crystal	space group	system	functional	remark	low-frequency dielectric constant	expt.
rhombohedral lanthanum aluminate	-	[1-100], [11-20] shear strain component = +1.5%	r2SCAN	-	26	unstrained LaAlO3 (rhombohedral perovskite, R-3c): static permittivity 24 (approximate value)
YSbO₄	P2₁/c, monoclinic	-	r²SCAN+D3(BJ)	-	21	-
Cs₂RbAgF₄	Immm, orthorhombic	-	r2SCAN	-	8	-
Y₂BiSbTe₆	Pm, monoclinic	-	r2SCAN	doubtful	32	-
Ca₃Nb₂O₈	C2/m, monoclinic	-	r2SCAN	-	9	Ca3Nb2O8 (phase not stated): static permittivity 38 (ceramic, at 5.9 GHz)
Mg₃CdSTe₃	R3m, rhombohedral	lattice fixed to that of Mg₃ZnSTe₃	PBEsol	-	8	-
Li₃WO₃F₃	R3, rhombohedral	-	PBEsol	-	11	-
AlInN2	P-4m2	+3% uniaxial strain along [100]	r²SCAN+D3(BJ)	-	10	-
ZrGe2N4	R3m	-	PBEsol	doubtful	31	-
Mg₂Zn₂STe₂Se	Pm, monoclinic	-	r2SCAN	-	9	-
SrO3	Aea2	-	PBEsol	-	10	-
Cs₄Au₂BiSb	Amm2, orthorhombic	-	PBEsol	doubtful	13	-
Ca₂AuO₂Br	R-3m, rhombohedral	-	PBEsol	-	9	-
SrHOI	P6₃mc, hexagonal	-	LDA	-	7	-
Ca₆ZrSe₈	Fm-3m, cubic	at 2 GPa	PBEsol	-	13	-
Lu₂TaBiO₈	C2, monoclinic	-	r2SCAN	-	24	-
ordered Ba₀.₅Sr₀.₅O₂	Amm2, orthorhombic	-	PBEsol	-	8	-
AgTaF6	R-3m	-	r2SCAN	-	15	-
indium arsenate	I4₁/a, tetragonal	-	LDA	-	16	-
Be₂Zn₂Te₃Se	Pm, monoclinic	-	PBEsol	-	10	-
MgCd₂S₂Se	Imm2, orthorhombic	-	r2SCAN	-	8	-
Li₂RaSiS₄	I-42m, tetragonal	-	PBEsol	-	9	-
wurtz-kesterite Li₂ZnGeSe₄	-	-	r2SCAN	-	8	-
KRbH₂F₄	I422, tetragonal	at 8 GPa	PBEsol	-	5	-
Rb₆Au₂IBr₃	C2, monoclinic	-	PBEsol	-	6	-
Ba₄Sn₂SeS₇	P1, triclinic	-	PBEsol	-	13	-
NaCu3Se2	P-3m1	-	PBEsol	doubtful	13	-
GeSe₂O₆	P2₁/c, monoclinic	-	r²SCAN+D3(BJ)	-	7	-
K₂YBiSe₃S	Pm, monoclinic	-	PBEsol	-	18	-
SnS2	I-42d	-	PBEsol	-	10	SnS2 (P-3m1): static permittivity 17.8 (in the basal plane, infrared reflectivity)
La₂CN₂O₂	P-3m1, trigonal	-	PBEsol	-	13	-
KRbH₂I₄	I422, tetragonal	-	r2SCAN	-	9	-